compound, case, theory, E_vac − E_CBM [eV], experiment
α-quartz SiO2(0001) surface, film 5.5 angstroms in thickness, HSE06@PBE, 4.2, "SiO2 (amorphous): electron affinity 0.9 eV (300 K, approximate)"